According to DD-PBE0 on HSE06 geometries, a Ti–Mg defect pair (Ti<sub>Si</sub>–Mg<sub>Si</sub>) in 4H-SiC in P6<sub>3</sub>mc (4H polytype, charge 0, spin 1, on the quasi-cubic site of Si and the quasi-cubic site of Si, about C1 symmetry, nucleus: Si with 4 C at 1.86 to 1.88 Å, 1.86 Å from the atom with the most spin) (remark: the ground state is unsure) has a Voronoi spin population of the atom of 0.004 electrons. According to hybrid DFT (HSE06), Hf on La's site next to interstitial O in hexagonal La2O3 in P-3m1 (charge 0, spin 1/2, about Cs symmetry, nucleus: La with 7 O at 2.37 to 2.71 Å, 2.56 Å from the atom with the most spin, mean of 2 alike) (remark: this charge is never the stable one) has a Voronoi spin population of the atom of -0.002 electrons and an integrated d spin density inside the atomic PAW sphere of -0.001 electrons. According to hybrid DFT (HSE06), an O–Si defect pair (O<sub>i</sub>–Si<sub>Hf</sub>) in polar orthorhombic HfO<sub>2</sub> in Pca2<sub>1</sub> (charge -1, spin 1/2, about C1 symmetry, nucleus: Hf with 7 O at 2.03 to 2.21 Å, 3.42 Å from the atom with the most spin) (remark: this charge is never the stable one; the electron may be partly the host's own) has a Voronoi spin population of the atom of 0.003 electrons and an integrated d spin density inside the atomic PAW sphere of 0.002 electrons. According to hybrid DFT (HSE06), an Y–Sc defect pair (Y<sub>Zr</sub>–Sc<sub>Hf</sub>) in ordered Hf<sub>0.5</sub>Zr<sub>0.5</sub>O<sub>2</sub> in Pc (polar orthorhombic phase, Hf and Zr in alternate (001) planes, charge -1, spin 1/2, about C1 symmetry, nucleus: Sc with 7 O at 2.11 to 2.33 Å, part of the defect, 2.12 Å from the atom with the most spin) (remark: this charge is never the stable one) has a Voronoi spin population of the atom of -0.010 electrons, a s-orbital spin population in the atom's PAW sphere of -0.002 electrons, a p contribution to the site's PAW-sphere spin magnetisation of -0.003 electrons and an integrated d spin density inside the atomic PAW sphere of -0.010 electrons. At the r2SCAN on HSE06 geometries level, an interstitial Ni atom (Ni<sub>i</sub>) in alpha-Al<sub>2</sub>O<sub>3</sub> in R-3c (charge +2, spin 1, about S6 symmetry, nucleus: Al with 6 O at 1.81 to 2.08 Å, 2.83 Å from the atom with the most spin, mean of 6 alike) shows a Voronoi spin population of the atom of -0.001 electrons. According to r2SCAN on HSE06 geometries, a Cl–C defect pair (Cl<sub>O</sub>–C<sub>O</sub>) in monoclinic ZrO<sub>2</sub> (charge 0, spin 1/2, on the O site with 4 Zr at a mean 2.21 Å and the O site with 3 Zr at a mean 2.09 Å, about C1 symmetry, nucleus: Zr with 6 O at 2.03 to 2.22 Å and 1 Cl at 2.44 Å, 4.71 Å from the atom with the most spin) (remark: this charge is never the stable one) has a Voronoi spin population of the atom of 0.013 electrons. At the DD-PBE0 on HSE06 geometries level, Zn on Sn's site in rutile SnO2 in P42/mnm (charge +1, spin 3/2, about Cs symmetry, nucleus: Sn with 6 O at 2.03 to 2.07 Å, 4.71 Å from the atom with the most spin, mean of 2 alike) (remark: a lower, rearranged state exists) shows a Voronoi spin population of the atom of -0.001 electrons. According to r2SCAN on HSE06 geometries, substitutional Pd on the Ga site (Pd<sub>Ga</sub>) in GaP (charge 0, spin 3/2, about Td symmetry, nucleus: P with 1 Pd at 2.36 Å and 3 Ga at 2.36 Å, 2.36 Å from the atom with the most spin, mean of 4 alike) (remark: the ground state is unsure) has a Voronoi spin population of the atom of 0.307 electrons. At the hybrid DFT (HSE06) level, an interstitial vanadium atom in zinc-blende Si<sub>0.5</sub>Ge<sub>0.5</sub> (an ordered alloy, charge 0, spin 1/2, about C3v symmetry, nucleus: Si with 4 Ge at 2.39 to 2.48 Å and 1 V at 2.43 Å, 2.43 Å from the atom with the most spin, mean of 3 alike) (remark: the ground state is unsure) shows a Voronoi spin population of the atom of -0.012 electrons, a s-orbital spin population in the atom's PAW sphere of -0.008 electrons, a p contribution to the site's PAW-sphere spin magnetisation of -0.011 electrons and an integrated d spin density inside the atomic PAW sphere of 0.003 electrons. According to DD-PBE0 on HSE06 geometries, a Cr–Sn defect pair (Cr<sub>i</sub>–Sn<sub>Si</sub>) in Si (charge +1, spin 5/2, about C2v symmetry, nucleus: Si with 4 Si at 2.34 to 2.36 Å, 4.54 Å from the atom with the most spin, mean of 4 alike) has a Voronoi spin population of the atom of 0.011 electrons.